hexagonal AlMg3Ca3Si2 (P-62m); r2SCAN; net magnetic moment: 0.00 μB/atom
monoclinic ordered Sn0.5Ge0.5O2 (P21/c); r2SCAN+rVV10; net magnetic moment: 0.00 μB/atom
Ba2ScGaO5 (Imma); LDA; net magnetic moment: 0.00 μB/atom
Ba2ThC6 (C2/c); r2SCAN+rVV10; net magnetic moment: 0.00 μB/atom
trigonal Pd2ZrP2 (P-3m1); r2SCAN; net magnetic moment: 0.00 μB/atom
AuSe (Fmmm); vdW-DF-cx; net magnetic moment: 0.00 μB/atom
cubic RuY (Pm-3m); PBE; net magnetic moment: 0.00 μB/atom
trigonal PtBaRaK (P3m1); PBEsol; net magnetic moment: 0.00 μB/atom
orthorhombic Cu3LiSiS4 (Pnma); r2SCAN+rVV10; net magnetic moment: 0.00 μB/atom
tetragonal Pb5Al24Mn18 (P4/mmm); r2SCAN (remark: the magnetic order is undecided); net magnetic moment: 0.00 μB/atom
tetragonal Ba2LiI5 (I4/mcm); r2SCAN+rVV10; net magnetic moment: 0.00 μB/atom
orthorhombic PdAsSe (Pca21); r2SCAN; net magnetic moment: 0.00 μB/atom